Calculated properties

At the r2SCAN+rVV10 level, a cobalt substitutional on arsenic in alpha-As₂Se₃ (4e position, CN = 3 (Se), average neighbour distance 2.42 Å) shows a distance between Co and its nearest neighbor Se in the -1 charge state of 2.36 Å and a Co displacement from the ideal lattice site, charge state -1 of 0.51 Å. At the DD-RSH-CAM level, a cobalt substitutional on zinc in ordered Mg₀.₅Zn₀.₅Se [P4̄m2] (atomically ordered alloy) shows a distance between Co and its nearest neighbor Se in the 0 charge state of 2.50 Å and a Co displacement from the ideal lattice site, charge state 0 of 0.00 Å.